DFT results

palladium silicide [P$\bar{6}$2m], C hopping between interstitial positions, highest-energy transition state for [001] diffusion, C with 1 Si and 4 Pd nearest neighbours, displaced host Si by r²SCAN → lowest of the three local vibrational mode energies of C (host atoms fixed) 47 meV, C LVM energy (middle of 3 modes, fixed host) 64 meV, highest of the three localised-mode energies of carbon (frozen host) 101 meV
titanium diboride [P6/mmm], point defect C$_{\mathrm{i}}$, ground-state configuration, C in 2-fold B coordination, matrix B forced out of lattice positions by r²SCAN → lowest of the three local vibrational mode energies of C (host atoms fixed) 62 meV, C LVM energy (middle of 3 modes, fixed host) 66 meV, highest of the three localised-mode energies of carbon (frozen host) 188 meV